DFT results

With DFT-PBE, we obtain for tetragonal tungstia(100) surface in P4/ncc (5.3 Å film) a calculated min. direct gap of 2.606 eV. In experiments on bulk WO3 (P21/c), the smallest direct gap is 3.5 eV (direct optical gap, photoelectrochemical).

With DFT-PBEsol, we obtain for Lu substituting for Na (next to 4 Hg and 4 Na) in Na3Hg in I4/mmm (1 in 24) an electronic DOS in a window of about ±0.4 eV centered on the Fermi energy of 0.466 states/eV per atom.

Calculations on AlInPAs in Pm with DFT-PBEsol yield a calculated band gap of 1.03 eV.

Calculations on neutral H_i in Mg2ZnO3 in P-3m1 (under +3% of biaxial strain in the (0001) plane ({111} on the underlying cubic axes), 24-atom cell) with DFT (LDA) yield a calculated largest spacing between adjacent energy levels near the Fermi level of 2.263 eV and a calculated occupied-unoccupied gap of 0.000 eV.

Calculations on Co_Ag in metallic silver (1 in 27) with SevenNet-l3i5 (machine-learned potential) yield a substitutional energy of 1.29 eV.

With DFT-PBEsol, we obtain for delta′-dititanium nitride(001) surface (8.8 Å film) a surface energy γ of 2.14 J/m².

Calculations on Co3PdAg5Sn3 in P3m1 with MACE-MPA-0 (machine-learned potential) yield an isotropic shear modulus μ (Hill approximation) of 11.25 GPa, a Hill-averaged Young's modulus of 32.45 GPa, a second-order elastic constant C11 of 145.1 GPa, a second-order elastic constant C12 of 95.99 GPa, a second-order elastic constant C13 of 66.22 GPa and a second-order elastic constant C33 of 113.1 GPa.

Calculations on neutral Cu_Tl in Cu2TlTe2 in I4/mmm (25-atom cell) with rSCAN yield an electronic DOS in a window of about ±0.4 eV centered on the Fermi energy of 0.354 states/eV per atom.